r²SCAN+rVV10 gives a gain peak (mostly the O-H stretch of hydrogen-bonded OH bonded to Si) in the infrared difference spectrum (after less before, reacting groups only, field normal to the surface, 20 cm-1 line width) of the step O-H* + Ir(EtCp)(cod) → O-Ir(cod)* + EtCpH (cod = 1,5-cyclooctadiene) on (101)-oriented alpha-cristobalite SiO<sub>2</sub> with 4.9 Q3 Si-OH surface sites per nm² (1.6 nm² supercell) (remark: such values missed their lab check in r2SCAN+rVV10; the product may have lower forms) a harmonic vibrational frequency of 3522 cm-1.